DFT results

TASK predicts that monoclinic Cs2MgZnSTe2 (Cm, no. 8) has a harmonic average of the effective mass of holes over crystal directions of 0.818 mₑ.